Simulation summary

According to vdW-DF-C09, Zn3Pb2SiP6 (space group C2) has an average DOS within approximately ±0.4 eV of the Fermi level of 0.085 states/eV per atom.

According to r²SCAN, Ti2AuNi3Al2 (space group P-4m2) has a calculated density of 8.025 g cm⁻³, a mean nearest-neighbour (NN) spacing of 2.564 Å, a cell length a of 4.167 Å, a c lattice constant of 6.230 Å and an average nearest-neighbor distance at the 8-coordinate Au site of 2.665 Å.

At the GGA-PBEsol level, Li3Pb (space group Fm-3m) (pressure: 3 GPa) shows an average DOS within approximately ±0.2 eV of the Fermi level of 0.293 states/eV per atom and an average Fermi velocity of 8.871 10⁵ m/s.

According to HISS, Au3CoNi2O6 (space group C2/m) (remark: not the ground state) has a calculated band gap of 0.0 eV.

According to PET-MAD-S 1.6 (machine-learned potential), magnesium hexafluorotitanate (MgTiF6) (space group Fm-3m) has a heat of formation of -3.8 eV atom⁻¹.

At the r²SCAN level, Sc3Sb (space group Pm-3n) shows an average DOS within approximately ±0.2 eV of the Fermi level of 1.112 states/eV per atom.

At the r2SCAN+SOC level, CuAu-type NbIr ((110)-plane biaxial strain: +1.6%) shows an average DOS within approximately ±0.2 eV of the Fermi level of 0.823 states/eV per atom and an average Fermi velocity of 5.997 10⁵ m/s.

According to CHGNet 0.3.0 (machine-learned potential), SrGeTa2O8 (space group C2/m) has a V/N of 16 Å^3/atom.

At the PET-OMAD-S (machine-learned potential) level, CaIn3Pd4 (space group Im-3m) shows a modulus of rigidity (Hill average) of 32.47 GPa, a Hill Young's modulus EH of 88.73 GPa, a highest Gamma-point phonon wavenumber of the calculated cell of 236.3 cm^-1, an energy of mixing ΔE_mix (reference states: CaPd and InPd, both in space group Pm-3m) of -50.08 meV per atom, a Poisson's ratio (Voigt–Reuss–Hill average) of 0.366 and a longitudinal wave speed cL in a polycrystal of 4.024 km s⁻¹.

According to r2SCAN+D3(BJ)-ATM, ScPd4AlGa2 (space group P4/mmm) has a V/N of 15 Å^3/atom.

According to SCAN, full-Heusler TiFe2Ge (space group Fm-3m) has a calculated minimum direct band gap of 0.668 eV.

At the SevenNet-0 (machine-learned potential) level, LuIrSi3 (space group I4mm) shows a heat of formation of -0.7 eV atom⁻¹.

At the OFR2 level, K5H4F (space group R-3m) shows a calculated minimum direct band gap of 3.862 eV.

At the r²SCAN level, La2GaAl2Ge (space group P-6m2) ((0001)-plane biaxial strain: +0.5%) shows a strain perpendicular to the (0001) plane of -0.372 %.

At the GGA-PBEsol level, MgHgTe2 (space group C2/m) (remark: without LO-TO splitting) shows a highest Γ-point phonon frequency of 221 cm^-1.

At the DD-r2SCANH level, Cs2BaCaZnSe4 (space group Cm) ((010)-plane biaxial strain: +1%) shows a calculated minimum direct band gap of 3.454 eV.

At the HSE12s level, Sc6AlN7 (space group Immm) (+1.6% biaxial strain in the (001) plane) shows a calculated band gap of 1.3 eV.

At the SevenNet-0 (machine-learned potential) level, Ag2PbS3 (space group Cmc21) shows a lowest zone-center optical phonon frequency (negative if imaginary) of 16.34 cm^-1.

According to GGA-PBEsol, NiIr7 (space group Fm-3m) has a V/N of 14 Å^3/atom.

At the GGA-PBEsol level, SrAu3Ag2 (space group P6/mmm) shows a (ρλ)_ab of 17.84 10⁻¹⁶ Ω m², a ρλ figure of merit for c-axis transport of 9.525 10⁻¹⁶ Ω m², a Poisson's ratio (Voigt–Reuss–Hill average) of 0.340, a longitudinal wave speed cL in a polycrystal of 3.517 km s⁻¹, a polycrystalline transverse sound velocity of 1.731 km s⁻¹ and an elastic Debye temperature θD of 210.9 K.

According to GGA-PBEsol, TaCuGeSi (space group P4/nmm) has a lowest zone-center optical phonon frequency (negative if imaginary) of 85.66 cm^-1, a phonon-limited in-plane resistivity ρab at 300 K of 37.90 μΩ cm, a phonon resistivity ρph parallel to c at T = 300 K of 85.95 μΩ cm, an electron-phonon interaction constant lambda of 0.217 and an electron mean free path (EMFP) at 300 K of 9.269 nm.

According to r²SCAN, ZrPb3O8 (space group C222) (remark: doubtful: the cell and its end members may not have kept one structure) has an energy of mixing ΔE_mix (reference states: PbO2 and ZrO2, both in space group I41/amd) of 16.42 meV per atom.

At the HISS level, TaNb3Mo4 (space group Pmmm) (uniaxial strain ε = +1.6% along [010]) shows a V/N of 16 Å^3/atom.

According to HSE, Rh4Sb3AsSe4 (space group R3) has a V/N of 19 Å^3/atom.